First-principles data

When PdSiS (#29) is calculated with HSE, the mean electron mass is 0.19 m_e.